* calcium-doped HfO2 in the polar Pca2_1 phase, Ca on 3.12% of cation sites with compensating V_O on 1.56% of O sites, (111) epitaxial film, -3% biaxial strain, alloy modeled by one Hf31CaO63 SQS, polarization reversal of 32 formula units along the lowest path found without constraints: HSE06 on r2SCAN+rVV10 geometries calculated band gap Eg (at the transition state) 5.3 eV
* Mg-Ti co-doped wurtzite GaN with 4.17% Mg and 4.17% Ti on the cation sites, fully relaxed, single Ga44Mg2Ti2N48 SQS, single domain: HSE06 (remark: not checked against measurements) C11 351 GPa, C12 133 GPa, C13 101 GPa, C33 374 GPa, C44 96 GPa
* gas-phase reaction Ta(O)Me3 → Ta(O)Me2 + Me: a collision-limit estimate on r2SCAN-D4//PBE0-D3(BJ) (remark: not checked against measurements) log₁₀ of the upper-bound high-pressure-limit rate coefficient in s⁻¹ at 200 °C -17.2, log₁₀ of the upper-bound high-pressure-limit rate coefficient in s⁻¹ at 300 °C -11.0, log₁₀ of the upper-bound high-pressure-limit rate coefficient in s⁻¹ at 400 °C -6.6
* hydroxylated α-Al2O3(0001) surface with 15.3 bridging OH groups per nm², surface O atom (bonded to 2 Al, and to Hf of the adsorbate; accepting an H bond from O; level with the adsorbate-free surface's top heavy atom) beside the adsorbed product of the step O-H* + HfCl4 → O-HfCl3* + HCl, adsorption density 0.73 nm⁻²: r2SCAN ΔSCF on r2SCAN+rVV10 geometries (remark: its lab check passed, but had no case like this; the product may have lower forms) O 1s core-level binding energy (CLBE, from the surface's pre-adsorption vacuum level, aligned to one measured peak) 534.13 eV, ΔBE(O 1s) vs. the substrate peak -0.11 eV, initial-state component of the O 1s binding energy shift with respect to the substrate line 0.09 eV, final-state contribution to the O 1s core-level shift relative to the substrate peak -0.20 eV